Compound; Symmetry; Theory; Bulk elastic modulus [GPa]; experiment
PdCrO2; R-3m; revPBE; 157; -
chalcopyrite CdGeAs2; I-42d; LAK; 55; bulk modulus 69.7 GPa